Computed values

LDA predicts that GaInS6Sc2 (Cm, #8) (+2% biaxial strain in the (001) plane, other dimensions held) has a direction-averaged hole mass mh (harmonic mean) of 0.651 m_e.
LDA gives a freestanding sheet of HfPtS2Se2 (+1.6% biaxial strain in its plane) a direction-averaged hole mass mh (harmonic mean) of 0.315 m_e.
PBEsol gives AlN6Sc5 (P31m, #157) (on the lattice of In5AlN6) (remark: doubtful) a direction-averaged hole mass mh (harmonic mean) of 2.734 m_e.
LDA gives a freestanding sheet of Bi2S3 (+2% biaxial strain in its plane) a direction-averaged hole mass mh (harmonic mean) of 0.917 m_e, an E(ε) − E(0) of 5.695 meV atom⁻¹ and a mean normal membrane stress (tension positive) of 1.827 N/m.
GFN1-xTB (tight binding) predicts that GeSi5 (P3m1) (+1% uniaxial strain along [0001]) has a direction-averaged hole mass mh (harmonic mean) of 0.286 m_e, an E(ε) − E(0) of 0.934 meV atom⁻¹ and a uniaxial stress (tension positive) of 1.343 GPa.
PBE gives SSeTe2Zn4 (P3m1, #156) a direction-averaged hole mass mh (harmonic mean) of 0.220 m_e, a G_VRH of 23.90 GPa, a modulus of elasticity (Hill average) of 61.91 GPa, an elastic stiffness coefficient c11 of 82.66 GPa and an elastic stiffness coefficient c12 of 35.89 GPa.
PBEsol predicts that HfSe8Zr3 (Pmm2, #25) (remark: doubtful: the gap is so narrow that the bands may be inverted) has a direction-averaged hole mass mh (harmonic mean) of 0.242 m_e.
revPBE predicts that BiO4Se2Y3 (Amm2, #38) (+0.5% biaxial strain in the (010) plane) (remark: doubtful: the k-points may have missed a band edge, or a crossing of bands) has a direction-averaged hole mass mh (harmonic mean) of 0.730 m_e.
PBEsol predicts that InHF2 (P4/mmm) (-0.8% biaxial strain in the (001) plane) has a direction-averaged hole mass mh (harmonic mean) of 0.565 m_e, an E(ε) − E(0) of 1.727 meV atom⁻¹ and an average in-plane stress (σxx + σyy)/2 (tensile > 0) of -2.064 GPa.
revPBE+D3(BJ) gives a freestanding sheet of AlN a direction-averaged hole mass mh (harmonic mean) of 1.487 m_e.
PBE gives ZrTiO4 (Cmmm) (+2% biaxial strain in the (001) plane) a direction-averaged hole mass mh (harmonic mean) of 2.787 m_e, an E(ε) − E(0) of 8.859 meV atom⁻¹ and an average in-plane stress (σxx + σyy)/2 (tensile > 0) of 6.093 GPa.
WC gives rock-salt BaS (Fm-3m, #225) a direction-averaged hole mass mh (harmonic mean) of 0.528 m_e.
PBE gives Ag3NbSe4 (P-43m) a direction-averaged hole mass mh (harmonic mean) of 0.667 m_e, a G_VRH of 10.75 GPa, a modulus of elasticity (Hill average) of 27.55 GPa, an elastic stiffness coefficient c11 of 44.50 GPa and an elastic stiffness coefficient c12 of 9.36 GPa.
PBEsol gives HfO2 (Pbcn, #60) (remark: doubtful) a direction-averaged hole mass mh (harmonic mean) of 2.936 m_e.
GLLB-SC predicts that Br2F2Sn (Cmmm, #65) (-1.2% biaxial strain in the (010) plane) (remark: doubtful) has a direction-averaged hole mass mh (harmonic mean) of 3.085 m_e.
PBEsol predicts that Ge3O8Zr (C222, #21) (-3% biaxial strain in the (100) plane, other dimensions held) (remark: doubtful) has a direction-averaged hole mass mh (harmonic mean) of 2.173 m_e.